compound & space group & system & functional & remark & result \\
\hline
Rh2O3(II)-type Ga₂O₃ (100) & - & film 14.7 angstroms in thickness & DFT (PBEsol) & doubtful: the cell isn't fully relaxed & surface energy 1.23 J/m² \\
tetragonal MoPt intermetallic & P4/mmm & (101) face, film 11.3 angstroms in thickness & r2SCAN+SOC & - & density of states within about 0.2 eV of the Fermi level 0.995 states/eV per atom \\
cubic PoSe₃ (001) & Im3̄m & film 8.8 angstroms in thickness & HSE06 hybrid DFT & doubtful: it includes the strain energy of another functional's geometry & surface energy 0.11 J/m² \\
trigonal Ge₂Si₅C₅ & P3m1 & Sn_Si (site 3 of 5), sublattice concentration 1/20 & rMS-RPBEl & doubtful: it includes the strain energy of another functional's geometry & substitution energy 0.73 eV \\
orthorhombic InGa₃P₂As₂ & Pmm2 & - & HSE06 hybrid DFT & - & computed widest gap near the Fermi level 1.615 eV; computed gap between filled and empty levels 1.615 eV \\
tetragonal Ti₆CoCu intermetallic & I4/mmm & (100) face, film 6.3 angstroms in thickness & HSE06 hybrid DFT & - & work function 3.81 eV \\
monoclinic ZrTi₃Ge₃Si₅ & P2 & - & r2SCAN meta-GGA & - & lattice constant a 4.940 Å; lattice constant b 8.519 Å; lattice constant c 5.020 Å \\
monoclinic CrMnRu₂ intermetallic & C2/m & - & DFT (PBEsol) & - & volume 12.8 Å³ per atom \\
monoclinic Zr₂S₃ (zirconium sulfide) & C2/m & (010) face, film 5.4 angstroms in thickness & r2SCAN meta-GGA & - & surface energy 0.68 J/m² \\
hexagonal Pd₆Ge₂Sb (101̄0) & P6̄2m & film 12.3 angstroms in thickness & r2SCAN meta-GGA & - & mean distance to the nearest neighbour 2.519 Å; distance between the film's outermost nuclei 10.34 Å; shortest distance between two atoms 2.430 Å \\
ε-Fe₅Al₈ & - & Pd_Fe (12-fold site), sublattice concentration 1/10 & r2SCAN meta-GGA & - & density of states within about 0.4 eV of the Fermi level 0.387 states/eV per atom; spin polarisation near the Fermi level -38.70 %; net spin moment of the cell 14.9 μB; largest spin moment on one atom 2.308 μB \\
rhombohedral Au₅Sn intermetallic & R32 & Lu_Au (next to 10 Au and 2 Sn), sublattice concentration 1/20 & DFT (PBEsol) & - & density of states within about 0.4 eV of the Fermi level 0.320 states/eV per atom \\
Y4Ag & I4/mmm & (101) surface, 6.9 Å film & WC & - & work function 2.13 eV \\
LaNi2BiAs & P4/nmm & (100) surface, 4.4 Å film & HSE06 hybrid DFT & - & computed band gap 0.00 eV \\
monoclinic La₆GeTe₃S₂ (010) & C2/m & film 19.3 angstroms in thickness & HSE06 hybrid DFT & - & work function 2.39 eV \\
tetragonal BaAg₂In₂ intermetallic & P4/nmm & (100) face, film 9.5 angstroms in thickness & r2SCAN meta-GGA & doubtful: the cells may differ in a second way, such as a distortion that only some of them made, so their differences needn't come from the stated change & distance between the film's outermost nuclei 7.979 Å \\